Calculations on the CH3O adsorbate on the Ir(211) slab with a pre-existing adlayer of 1.6 Cp rings/nm² (A = 1.82 nm²) with rev-vdW-DF2 (remark: this method missed its lab check on clean surfaces) yield a reaction energy to form it from the gases CH4, H2O and H2 of 0.39 eV.

Calculations on Pt(CH2CCH2) on Pt(111) with r²SCAN+rVV10//rev-vdW-DF2 (remark: the same calculation in rev-vdW-DF2 missed its lab check) yield a formation energy w.r.t. Pt(s) + CH4(g) + H2(g) of 3.32 eV.

With r²SCAN+rVV10//rev-vdW-DF2, we obtain for CHCHO on Rh(100) (remark: the same calculation in rev-vdW-DF2 missed its lab check) a reaction energy to form it from the gases CH4, H2O and H2 of 1.82 eV.

Calculations on O-site F in amorphous In-Ga mixed oxide ([In]:[Ga] = 1:5) (O site, originally CN = 3 with r(O–Ga) = 1.85, 1.85, 1.89 Å, EC − EF = 0, w.r.t. ½F2 and ½O2) with HISS (remark: a learned potential made the glass; not checked against measurements; one site in one model; includes a lasting rearrangement of the glass) yield a formation energy in charge state +1 of 0.39 eV.

With rev-vdW-DF2, we obtain for Ti(CH3)2 adsorbed on the Si/Ti-terminated Ti5Si3(0001) surface (remark: this method missed its lab check; the program warned about an electronic state) a formation energy w.r.t. Ti(s) + CH4(g) + H2(g) of -0.38 eV.

Calculations on Cl_i in amorphous InGaZnO4 with a low mass density of 4.75 g/cm³ (at a site where it rests at charge -1 as a chloride ion, with Cl bonded to Zn at 2.25 Å, Fermi level at the conduction band minimum, against ½Cl2) with DD-PBE0 (remark: a learned potential made the glass; not checked against measurements; one site in one model) yield a formation energy in charge state -1 of -2.50 eV.

With DD-PBE0, we obtain for the F_O defect in a-In-Ga-Zn-O with a cation ratio of In:Ga:Zn = 10:1:1 (O site, host d(O–In) = 2.09, 2.15, 2.26, 2.42 Å, EF = E_CBM, μ = ½E(F2) and ½E(O2)) (remark: a learned potential made the glass; not checked against measurements; one site in one model; the ion has left its site, so it's more like an interstitial near a neutral vacancy) a formation energy in charge state -1 of 0.27 eV.

Calculations on C at an interstitial site near the interface between (0001)-oriented 4H-SiC and its Al2O3 overlayer (1.0 Å into the amorphous Al2O3 from interface 1, the Si face, (0001), of 4H-SiC against Al2O3, bonded to 1 O + 1 Si at charge +2, bonded to 1 Al + 1 H + 1 O + 1 Si at charge -2, Fermi level at the VBM of 4H-SiC, against graphite) with r²SCAN (remark: one site in one model; includes a wider rearrangement of the stack; not checked against measurements) yield a defect formation energy in charge state +2 of 2.35 eV, a defect formation energy in charge state +1 of 2.97 eV and a defect formation energy in charge state 0 of 4.23 eV.

With r²SCAN, we obtain for V_Si near the interface of SiO2 on the polar faces of 4H-SiC, model 4 (6.4 Å into the 4H-SiC from interface 2, the C face, (000-1), of 4H-SiC against SiO2, at a site bonded to 4 C, Fermi level at the VBM of 4H-SiC, against Si) (remark: one site in one model; not checked against measurements) a defect formation energy in charge state -1 of 8.55 eV, a defect formation energy in charge state -2 of 10.61 eV, a defect formation energy in charge state -3 of 13.05 eV and a defect formation energy in charge state -4 of 15.95 eV.

With RPBE//rev-vdW-DF2, we obtain for RhCl adsorbed on the AlCl-precovered (5.9 nm⁻²), Al/Rh-terminated RhAl(110) surface (A = 1.01 nm²) (remark: the same calculation in rev-vdW-DF2 missed its lab check on clean surfaces; an adsorbed state may be short-lived) a formation energy w.r.t. Rh(s) + HCl(g) + H2(g) of -1.26 eV and a change in adsorption energy relative to the clean surface (positive = weaker binding) of -1.29 eV.

With optB88-vdW//rev-vdW-DF2, we obtain for HCO adsorbed on (CH3)3CN-precovered Mo(321) with 3.0 (CH3)3CN per nm² (A = 1.67 nm²) (remark: the same calculation in rev-vdW-DF2 missed its lab check on clean surfaces; the layer has a lower arrangement that the search missed; the search may have missed a lower arrangement of the layer) a reaction energy to form it from the gases CH4, H2O and H2 of 0.35 eV.

With r²SCAN, we obtain for zinc on the aluminum site near the interface of a-Al2O3 on a-InGaZn4O7 (5.1 Å into the amorphous Al2O3 from interface 2, at a site bonded to 5 O, Fermi level at the VBM of amorphous InGaZn4O7, against hcp Zn and fcc Al) (remark: one site in one model; not checked against measurements) a defect formation energy in charge state 0 of 5.70 eV and a defect formation energy in charge state -1 of 6.05 eV.

Calculations on O_i point defect near the interface of a-HfO2 on a-In3GaZn2O8 (1.4 Å into the amorphous HfO2 from interface 2, bonded to 2 Hf + 1 O at charge 0, bonded to 2 Hf + 1 Zn at charge -2, Fermi level at the VBM of amorphous In3GaZn2O8, against O2 molecules) with HSE06 (remark: one site in one model; not checked against measurements) yield a defect formation energy in charge state 0 of 0.78 eV.

With DD-PBE0, we obtain for an O vacancy capturing one H in amorphous In-Sn-O (In:Sn = 9:1) (averaged across sites, EF at the CBM, relative to half the O2 and half the H2 energies) (remark: a learned potential made the glass; not checked against measurements; some of its traps are shallow in r2SCAN, and may ionise in a larger cell) a formation energy in charge state +1 of 2.66 eV.

Calculations on H_i defect in amorphous Al-Sn-Zn oxide, cation ratio Al:Sn:Zn = 1:2:4 (mean over sites, Fermi level at the conduction band minimum, against ½H2) with HSE06 (relaxed in HSE06) (remark: a learned potential made the glass; not checked against measurements; some of its traps are shallow in r2SCAN, and may ionise in a larger cell) yield a formation energy in charge state -1 of -0.05 eV.

With r²SCAN+rVV10//rev-vdW-DF2, we obtain for the CH3O adsorbate on the Ru(0001) slab with a pre-existing adlayer of 1.9 Cp rings/nm² (A = 1.59 nm²) (remark: the same calculation in rev-vdW-DF2 missed its lab check on clean surfaces) a reaction energy to form it from the gases CH4, H2O and H2 of 0.44 eV.

With rev-vdW-DF2, we obtain for Al(CH3)2* on Al-terminated Al3Ti(110) precovered by CH3CH(CH3)O* at 3.6 nm⁻² (A = 1.4 nm²) (remark: this method missed its lab check on clean surfaces; the layer rearranges into a higher form than its reference, and a lower one may exist; an adsorbed state may be short-lived) a formation energy w.r.t. Al(s) + CH4(g) + H2(g) of 0.63 eV and a change in adsorption energy relative to the clean surface (positive = weaker binding) of 0.16 eV.

With HSE06, we obtain for indium on the hafnium site near the interface of a-HfO2 on a-In2O3 (a-HfO2, 0.4 Å from interface 1, 6-fold O-coordinated site, EF = VBM of a-In2O3, μ referenced to tetragonal In and hcp Hf) (remark: one site in one model; not converged with the cell's size; a hybrid's energy for a metal is a doubtful reference; not checked against measurements) a defect formation energy in charge state -1 of 8.52 eV.

Calculations on Zr(CH3) adsorbed on Al-terminated D023-ZrAl3(110) with RPBE//rev-vdW-DF2 (remark: the same calculation in rev-vdW-DF2 missed its lab check) yield a formation energy w.r.t. Zr(s) + CH4(g) + H2(g) of 0.44 eV.

With r²SCAN, we obtain for indium on the aluminum site near the interface of a-Al2O3 on a-InGaZnO4 (0.4 Å into the amorphous Al2O3 from interface 2, at a site bonded to 4 O, Fermi level at the VBM of amorphous InGaZnO4, against tetragonal In and fcc Al) (remark: one site in one model; not checked against measurements) a defect formation energy in charge state 0 of 4.87 eV.

Calculations on Co(CH3N(CH3)CH2CHN(CH3)CH3) adsorbed on Co/Si-terminated CoSi2(110) with RPBE//rev-vdW-DF2 (remark: the same calculation in rev-vdW-DF2 missed its lab check) yield an E_f (vs. Co(s), CH4(g), NH3(g), H2(g)) of 6.69 eV.

Calculations on interstitial Ga near the a-SiO2/a-InGaZnO4 interface (model 2) (2.3 Å into the amorphous SiO2 from interface 2, bonded to 5 O at charge +3, bonded to 1 O at charge +1, Fermi level at the VBM of amorphous InGaZnO4, against α-Ga) with HSE06 (remark: one site in one model; its depth differs with its charge; a hybrid's energy for a metal is a doubtful reference; not checked against measurements) yield a defect formation energy in charge state +2 of -3.96 eV.

With HISS, we obtain for interstitial O near the interface of Hf0.5Zr0.5O2/SiO2 on Si(001) (0.3 Å into the amorphous Hf0.5Zr0.5O2 from interface 2, the first interface of SiO2 with Hf0.5Zr0.5O2, bonded to 1 Hf + 1 O + 1 Zr at charge 0, bonded to 1 Si + 1 Zr at charge -2, Fermi level at the VBM of Si, against O2 molecules) (remark: one site in one model; not checked against measurements) a defect formation energy in charge state 0 of 1.28 eV.

Calculations on Ni(tmeda)Cl adsorbed on Ni/Si-terminated NiSi(010) (axes b < a < c) (tmeda: tetramethylethylenediamine) with r²SCAN+rVV10//rev-vdW-DF2 (remark: the same calculation in rev-vdW-DF2 missed its lab check) yield a ΔEf (vs. Ni(s), CH4(g), NH3(g), HCl(g), H2(g)) of 3.18 eV.

With HSE06, we obtain for O_i point defect near the interface of a-Hf0.5Zr0.5O2 on a-SiO2 (4.0 Å into the amorphous Hf0.5Zr0.5O2 from interface 1, bonded to 3 Hf + 1 O at charge +2, bonded to 1 Hf + 1 Si at charge -2, Fermi level at the VBM of amorphous Hf0.5Zr0.5O2, against O2 molecules) (remark: one site in one model; includes a wider rearrangement of the stack; the defect moves or rebonds away from this site; not converged with the cell's size; not checked against measurements) a defect formation energy in charge state +2 of 0.29 eV and a defect formation energy in charge state +1 of 1.05 eV.

With HSE06, we obtain for interstitial H near the interface of amorphous La2O3 on amorphous SiO2 (3.0 Å into the amorphous La2O3 from interface 2, bonded to 1 La + 1 O at charge +1, bonded to 3 La at charge -1, Fermi level at the VBM of amorphous La2O3, against H2 molecules) (remark: one site in one model; its depth differs with its charge; not checked against measurements) a defect formation energy in charge state +1 of -3.41 eV and a defect formation energy in charge state -1 of 2.97 eV.

Calculations on interstitial O near the interface of amorphous Al2O3 on amorphous In3GaZn2O8 (3.6 Å into the amorphous Al2O3 from interface 1, bonded to 1 Al + 1 In + 1 O at charge +1, bonded to 3 Al at charge -2, Fermi level at the VBM of amorphous In3GaZn2O8, against O2 molecules) with HSE06 (remark: one site in one model; not converged with the cell's size; not checked against measurements) yield a defect formation energy in charge state -1 of 3.26 eV.

Calculations on AlHF adsorbed on the Al/Ru-terminated RuAl(110) surface with RPBE//rev-vdW-DF2 (remark: the same calculation in rev-vdW-DF2 missed its lab check) yield a reaction energy for formation from Al(s) and HF(g) of -3.11 eV.

With r²SCAN+rVV10//rev-vdW-DF2, we obtain for CH3CHC adsorbed on Al/Cu-terminated θ-CuAl2(101) (remark: the same calculation in rev-vdW-DF2 missed its lab check) a ΔEf [CH4(g)/H2(g) reference] of 3.57 eV.

Calculations on the Ga_Si defect near the interface of Si3N4 with the polar faces of GaN (2.6 Å into the amorphous Si3N4 from interface 1, the Ga face, (0001), of GaN against Si3N4, at a site bonded to 4 N, Fermi level at the VBM of GaN, against α-Ga and Si) with r²SCAN (remark: one site in one model; the defect moves or rebonds away from this site; not checked against measurements) yield a defect formation energy in charge state 0 of 3.70 eV and a defect formation energy in charge state -1 of 4.04 eV.

Calculations on H/CoAl(110) (Al/Co termination, I precoverage 3.3 nm⁻²) (A = 0.91 nm²) with optB88-vdW//rev-vdW-DF2 (remark: the same calculation in rev-vdW-DF2 missed its lab check on clean surfaces) yield a ΔE_form, H2(g) reference of -0.77 eV and a change in adsorption energy relative to the clean surface (positive = weaker binding) of -0.09 eV.

Calculations on interstitial H near the interface of nitrided SiO2 on Si0.75Ge0.25(110) strained to Si (5.1 Å into the amorphous SiO2 from interface 2, bonded to 1 O at charge +1, bonded to 1 Si at charge -1, Fermi level at the VBM of Si0.75Ge0.25, against H2 molecules) with HSE06 (remark: one site in one model; not checked against measurements) yield a defect formation energy in charge state 0 of 2.30 eV.